Simulation summary

Within DD-r2SCAN, the B-vacancy pair (B(Si)–Vac(N)) in β-silicon nitride (3-coordinate N site, mean N–Si bond length 1.73 Å, spin-only moments 1 μB (charge -1) and 0 μB (charge -2)) (remark: one charge is never the lowest (negative U); the pair isn't bound at some charges) is found to have an ε(-/2-) − Ev of 5.23 eV and an Ec − ε(-/2-) of 1.72 eV.
Within r2SCAN+rVV10//rev-vdW-DF2, *CH3C(CH2)NCHCHNC(CH3)CH3 → *CH3C(CH3)NCHCHN + *CH3CCH2 on the Al-terminated (100) facet of NiAl (remark: the same calculation in rev-vdW-DF2 missed its lab check; the barrier may be too low, as DFT didn't follow the whole path) is found to have an activation barrier relative to the adsorbed reactant of 0.81 eV.
GB diffusion of Ru in the Σ5 (310)[001] symmetric tilt GB of fcc Cu was studied in PBEsol (remark: the same calculation in r2SCAN missed its lab check), where its Em of the substitutional Ru–Cu vacancy pair along [001] equals 0.99 eV, its Em of the substitutional Ru–Cu vacancy pair along [1-30] equals 1.25 eV and its activation energy for migration of the Ru interstitial or interstitialcy along [001] equals 1.04 eV.
Within DD-r2SCAN, Ag at an interstitial site (Ag(i)) in sapphire (aluminium oxide) (μ_tot(q = +1) = 0 μB, μ_tot(q = 0) = 1 μB) (remark: the same atoms are lower as another defect; one charge is never the lowest (negative U); such values missed their lab check) is found to have a relaxation energy in charge state +1, from the equilibrium geometry of charge state 0 of 1.68 eV, a dimensionless Huang–Rhys coupling constant S for the defect relaxing in charge state +1 from its charge 0 geometry of 53, a ħΩ (charge +1, +1/0 configuration coordinate) of 26 meV, a ħΩ (charge 0, +1/0 configuration coordinate) of 34 meV and a 0 K emission peak width (FWHM) for capture of a VBM hole by the 0 charge state of 0.62 eV.
Within r2SCAN+rVV10//rev-vdW-DF2, the reaction MoH2Cp2* → MoH2(cyclo[CCHCHCHCH])(Cp)* + H* on Si-terminated tetragonal MoSi2(112) precovered with 6.1 Cl per nm² (in-plane cell area 1.65 nm²) (remark: the same calculation in rev-vdW-DF2 missed its lab check on clean surfaces' barriers; the surface itself rearranges; the layer rearranges into a higher form than its reference, and a lower one may exist; the search may have missed a lower arrangement of the layer; may include a further rebuilding of the surface; it binds differently on the clean surface) is found to have an ETS(covered) − ETS(clean), both relative to the gas phase of 1.04 eV.
Within r2SCAN+rVV10, the reaction Si(OEt)4 → Si(OEt)3* + OEt* (dissociative adsorption) on TiN(100) surface without adsorbates (A = 1.16 nm² per surface cell) is found to have a ZPE contribution to the adsorption energy of the precursor state before reaction of 0.01 eV and a zero-point energy correction to the reaction energy from the separated reactants to the product of -0.03 eV.
A Se atom (bonded to 2 H, and to Hf of the surface) of intact adsorbed H2Se on am-HfO2 with a surface OH concentration of 6.7 per nm² (surface coverage 0.84 nm⁻²) was studied in r2SCAN ΔSCF on r2SCAN+rVV10 geometries (remark: its lab check passed, but had no case like this; one small patch, and a learned potential made the glass; its calibration, in a metal, may not carry over), where its EB(Se 3d5/2) (adsorbate-free surface E_vac = 0, calibrated to one experimental line) equals 61.01 eV.
Within r²SCAN, N on the S site (N(S)) in zincblende zinc(II) sulfide (F-43m, cubic) (charge -1, Td symmetry, local vibrational mode: the 2nd highest of 2, mostly of atoms other than the defect's N, in a phonon gap) (remark: its lab check passed, but had no case like this) is found to have a harm. freq. of 237 cm^-1 and a harmonic mode frequency ω (64-site supercell, Brillouin zone sampled at one point) of 237 cm^-1.
Within transition-state theory on RPBE//r2SCAN+rVV10, the reaction NH2(g) + H* → NH3(g) (abstraction by a radical) at a surface N atom on H-covered GaN(000-1) (H on three top atoms in four, 1.05 nm² cell) (remark: r2SCAN+rVV10 missed its lab check on barriers) is found to have a log rate (base 10, s⁻¹ per free site) with the gas at 1 Torr as the initial state, at 700 °C of 2.7, a log rate (base 10, s⁻¹ per free site) with the gas at 1 Torr as the initial state, at 900 °C of 2.9 and a log rate (base 10, s⁻¹ per free site) with the gas at 1 Torr as the initial state, at 1100 °C of 3.0.
layered hexagonal (held flat) GaN with Ca on 16.7% of the cation sites and Hf on 16.7% of the cation sites (clamped to the wurtzite phase's (0001) plane at -2% biaxial strain, one quasi-random Ga32Ca8Hf8N48 cell) was studied in r2SCAN+rVV10, where its effective coordination of Ga atoms equals 3.2, its mean bond length of gallium atoms equals 1.860 Å, its effective coordination of Ca atoms equals 4.0, its mean bond length of calcium atoms equals 2.239 Å, its effective coordination of Hf atoms equals 4.2 and its mean bond length of hafnium atoms equals 2.056 Å.
Within non-spin-polarized r2SCAN+rVV10//rev-vdW-DF2 in VASP, the reaction Pt(MeCp)(CH3)2* → Pt(CH3)2* + (MeCp)* on PtSi(011) (remark: the same calculation in rev-vdW-DF2 missed its lab check; these minima needn't be the lowest) is found to have a ΔE‡_fwd relative to the local minimum adjoining the TS on the reactant side of 0.352 eV and an ETS − E(local minimum just after the TS) of 0.280 eV.
Within LAK on r2SCAN geometries, an In atom (bonded to 5 O; 3.21 Å from the defect) at an O vacancy holding one H (charge -1; as H on metal; the missing O was bonded to 2 In and 1 Ga; nearest metals Ga at 1.9 Å, In at 2.1 Å, In at 2.3 Å, In at 3.2 Å and Ga at 3.3 Å) in amorphous In-Ga oxide (In:Ga = 2:1) (remark: such values missed their lab check, which had only other elements; a learned potential made the glass; metals trap two of the electrons, and in HSE06 such forms are almost never as stable as charge +1) is found to have a ¹¹⁵In quadrupolar coupling constant C_Q of -165 MHz.
Within r2SCAN+rVV10 + harmonic transition-state theory on rescaled rev-vdW-DF2 geometries and vibrations, inward diffusion of N at the Ru(10-10) surface (the most weakly bound atom of an adsorbed layer of 10.1 N atoms/nm² (7 per cell), with the others left on the surface, from its most stable site on the surface to that up to 2.15 Å deep) (remark: not checked against measurements; metastable, as a structure with two adatoms bonded lies lower; the saddle leads to a state with another adatom moved) is found to have a log10 k (k in s⁻¹) at 200 °C of 3.0, a log10 k (k in s⁻¹) at 300 °C of 4.7 and a log10 k (k in s⁻¹) at 400 °C of 6.0.
Within HSE06, dangling bond on a germanium atom with two Ge and one O nearest neighbors, in the vicinity of the GeO2/Ge(001) interface (0.9 Å into the Ge from interface 1, total charge 0, reaction: Ge-H + HCl → Ge-Cl + H2) (remark: one path at one site in one model; not checked against measurements) is found to have an energy of the separated products relative to the separated reactants of 0.34 eV.
An O atom (bonded to 1 In and 3 Zn at 1.99 to 2.27 Å) in amorphous indium zinc oxide with an atomic In:Zn ratio of 1:2 (defect-free, melt-quenched sample 5) was studied in LAK on r2SCAN geometries (remark: such values missed their lab check; a learned potential made the glass; the sign means little, as η is near 1), where its ¹⁷O quadrupolar coupling constant C_Q equals 3.53 MHz.
Within r2SCAN on r2SCAN+rVV10 geometries, a surface Ge atom (bonded to 2 Ge and Si, and to O and Ru of the adsorbate; 2.7 Å below the adsorbate-free surface's top heavy atom) beside reacted RuO4 (split into ORu (on Ge and Si), 2 × O (on Ge and Si) and O (on Si)) on clean Si0.5Ge0.5(100)-p(2×2) with buckled dimers (surface coverage 0.82 nm⁻²) (remark: one random arrangement of the alloy; other products may be lower) is found to have a Bader atomic charge q(Ge) in the electronic ground state of 0.53 e and a Bader charge on Ge in the core-hole state, including the charge of the hole of 0.34 e.
Within r²SCAN, an As vacancy near the interface of pseudomorphic In0.5Al0.5As on In0.5Ga0.5As(001) (5.1 Å into the In0.5Al0.5As from interface 1, at a site bonded to 2 Al + 2 In, Fermi level at the VBM of In0.5Ga0.5As, against grey As) (remark: one site in one model; the defect moves or rebonds away from this site; not converged with the cell's size; not checked against measurements) is found to have a defect formation energy in charge state -3 of 5.77 eV.
Within RPBE, B on Si's site in ZrSi2 (Cmcm) (the 4c Si site whose nearest neighbor is Si at 2.60 Å) (remark: not checked against measurements) is found to have a formation energy relative to the most stable B site in the extreme Si-rich limit, where a native defect has zero formation energy of 1.36 eV.
The W-H pair (W(Hf)–H(i)) in HZO (Pc, monoclinic) (net spin moment: 2 μB for charge +1, 1 μB for charge 0, metastable defect configuration for charge +1) was studied in r²SCAN (remark: a lower electronic state was found; one vibration describes it poorly; the host also self-traps holes; from an extrapolated curve; such barriers missed their lab check, and real ones can be far lower), where its Marcus-theory energy barrier to hole capture, initial charge 0 equals 0.00 eV.
Within HSE06, Ti on the Al site (Ti(Al)) in 2H-aluminum nitride (charge 0, spin 1/2, about Cs symmetry, nucleus: N with 3 Al at 1.86 to 1.88 Å and 1 Ti at 2.00 Å, 2.0 Å from the atom with the most spin, mean of 2 alike) is found to have a ¹⁴N isotropic hyperfine coupling constant of -2.47 MHz, a ¹⁴N anisotropic hyperfine constant b (A∥ = a + 2b) of 1.06 MHz, a ¹⁴N quadrupole coupling constant e²qQ/h of -0.60 MHz, an asymmetry parameter η of 0.80, a net unpaired spin inside the atomic Voronoi polyhedron of 0.020 electrons and a s-orbital spin population in the atom's PAW sphere of -0.001 electrons.
the reaction SiH2Cl2* → SiH2Cl* + Cl* on Si-terminated MnP-type RhSi(011) (axes b < a < c) precovered with 12.6 Si per nm² (in-plane cell area 1.58 nm²) was studied in harmonic transition-state theory on rev-vdW-DF2 (remark: this method missed its lab check on clean surfaces' barriers; the search may have missed a lower arrangement of the layer), where its base-10 logarithm of the forward reaction rate constant in s⁻¹ at 200 °C equals 6.3, its base-10 logarithm of the forward reaction rate constant in s⁻¹ at 300 °C equals 7.3, its base-10 logarithm of the forward reaction rate constant in s⁻¹ at 400 °C equals 8.1 and its log10 of the probability of reaction per surface impingement from the gas at 300 °C equals -5.0.
Si on Ga's site with added H near the interface of Al2SiO5 on GaN(0001) (3.5 Å into the GaN from its (0001) gallium-face interface with Al2SiO5 (interface 1)) was studied in TASK (remark: one site in one model; shallow levels aren't counted; the passivant doesn't stay bonded at the defect), where its equilibrium charge state with EF = E_VBM of GaN equals 2 e and its q(EF = E_CBM), GaN equals 0.00 e.
Migration of the Cd interstitial in tantalum disilicide (P6222, hexagonal) was studied in optB86b-vdW on r2SCAN geometries (remark: not checked against measurements), where its migration energy along [001] equals 1.17 eV, its migration barrier in all three dimensions equals 1.19 eV and its solution energy at the highest saddle point, relative to bulk Cd equals 7.11 eV.
Interstitial beryllium at the 30° Shockley partial with an phosphorus core in indium(III) phosphide (F-43m, cubic) (Burgers vector 1/6⟨112⟩, line along ⟨110⟩, glide plane (111), core structure: glide set, with its core atoms paired along the line, one defect per 16.7 Å of line) was studied in r²SCAN, where its shortest bond length of Be at the dislocation core in the 0 charge state equals 2.00 Å, its Löwdin Q(Be), core site, charge state 0 equals 1.36 e, its lowest-energy site to core center distance (q = 0) equals 0.6 Å and its excess Voronoi cell volume in the defect-free core at its preferred segregation site (charge state 0) equals -0.6 %.